Calculated properties

1. amorphous In-Zn oxide (In:Zn = 1:3), O atom (of a hydroxyl; neighbours Zn at 2.00 Å (which has 4 O), Zn at 2.08 Å (4 O), Zn at 2.10 Å (4 O); H at 0.972 Å; 0.97 Å from the defect) at interstitial H (charge -1; as a hydroxyl; nearest metals In at 2.5 Å, Zn at 2.5 Å, Zn at 2.6 Å, Zn at 2.6 Å and Zn at 2.7 Å): LAK on r2SCAN geometries (remark: such values missed their lab check; a learned potential made the glass; it may ionize in a larger cell; metals trap two of the electrons, and in HSE06 such forms are almost never as stable as charge +1; includes a lasting rearrangement of the glass) electric quadrupole coupling constant C_Q of the O-17 nucleus -6.07 MHz, EFG asymmetry parameter η 0.28
2. Mo(NH3)P(PF3)2 adsorbed on Mo/N-terminated β-Mo2N(001): r2SCAN+rVV10//rev-vdW-DF2 (remark: the same calculation in rev-vdW-DF2 missed its lab check) ΔE_f (vs. Mo(s), HF(g), PH3(g), NH3(g), H2(g)) -9.04 eV
3. SiO2-on-silicon system with (001) substrate orientation, O atom (bonded to 2 Si at 1.62 Å with an angle of 131°; 3.7 Å from the defect's centre; 2.9 Å into the amorphous SiO2 from the interface) at a Si dangling bond (backed by three Si, a model of the Pb1 centre) with added F (charge 0; at the interface) in a stack: r2SCAN ΔSCF on HSE06 geometries (remark: atoms' shifts narrowly missed their lab check; one small model of the interface) O 1s binding energy shift with respect to the same atom without the defect -0.08 eV
4. SiH3N(CH3)2(g) + CH3SH(g) → SiH2(N(CH3)2)(SCH3)(g) + H2(g): transition-state theory with Eckart tunneling on CCSD(T)//ωB97X-D3(BJ) (remark: the same calculation in ωB97M-V missed its lab check on rates) log₁₀ of the second-order rate constant (cm³ molecule⁻¹ s⁻¹) in the infinite-pressure limit at 100 °C -37.9, log₁₀ of the second-order rate constant (cm³ molecule⁻¹ s⁻¹) in the infinite-pressure limit at 200 °C -33.1, log₁₀ of the second-order rate constant (cm³ molecule⁻¹ s⁻¹) in the infinite-pressure limit at 300 °C -29.9, log₁₀ of the second-order rate constant (cm³ molecule⁻¹ s⁻¹) in the infinite-pressure limit at 400 °C -27.6